Computed values

Within r2SCAN with HSE06 band edges, C on O's site in Li2HfO3 [C2/c] (site 8f at 0.23 0.42 0.51, in the growth that favours it most) (remark: further charges may be stable) is found to have a midgap formation energy of 4.38 eV. Within HSE06, Ca on Hf's site next to Ta on Hf's site in monoclinic HfO2 [P21/c] (remark: the host may rearrange around Ca_Hf–Ta_Hf(+1); the host may rearrange around Ca_Hf(0)) is found to have a pairing energy (Ca_Hf⁰ + Ta_Hf⁺ -> (Ca_Hf-Ta_Hf)⁺, positive = bound) of 0.12 eV. Within r²SCAN, H migration by the interstitial mechanism in HfZrO4 (ordered ferroelectric, charge +1) (remark: this method missed its lab check) is found to have a migration energy barrier E_m within the (0 1 0) plane of 0.83 eV. a Li₂Ca₃N₆(131) slab [Pmma] (terminated by a half layer of Li over 2 Ca) was studied in r²SCAN, where its surface energy γ̄ (mean of top and bottom surfaces) equals 0.92 J/m2 and its mean surface stress (f_xx + f_yy)/2 (tension positive) equals 0.3 N/m.